First-principles data

- unpassivated silicon (100) in the p(2×2) tilted-dimer structure, Cl atom (in Cl2Nb; bonded to Nb; one of 2 alike) of reacted NbCl5 (split into Cl2Nb (on Si) and 3 × Cl (on Si)), 0.85 nm⁻² coverage: r²SCAN ΔSCF on r²SCAN+rVV10 geometries (remark: not checked against measurements; other products may be lower) initial-state part of the Cl 2p3/2 shift (relative to Cl bonded to Nb in gaseous NbCl5, the mean over its unlike such atoms) -0.12 eV